First-principles data

4H-SiC (space group P63mc), B on Si's site next to a vacancy of C, 4H polytype, charge 0, spin 1/2, on the hexagonal site of C and the quasi-cubic site of Si, about Cs symmetry / hybrid DFT (HSE06) / summed spin population Σρ(B): 0.00 electrons / summed spin population Σρ(C): 0.26 electrons / summed spin population Σρ(Si): 0.74 electrons